Q: What does PBEsol give for a substitutional O impurity (O_C) in C [Fd-3m, #227] (net charge: +1, unpaired electrons: 1) (remark: from a small supercell, whose images affect the defect strongly)?
A: The O–C interatomic distance (3 closest C neighbours) is 1.55 angstrom, the O–C bond-stretching force constant (3 nearest C neighbours) is 0.6 eV/Å², the distance between O and its 4th closest C neighbour is 2.05 angstrom and the O–C stretching force constant for the 4th nearest C atom is 3.8 eV/Å².